Compound, Symmetry, Case, Theory, Calculated band gap [eV], measured
cubic tungstic oxide, -, sheared by +4.5% between the [110] and [001] axes, DFT-LDA, 0.5, unstrained WO3 (P21/c): band gap 2.7 eV (indirect)
tristrontium dinitride, #12, -, HSE06 hybrid DFT, 1.5, -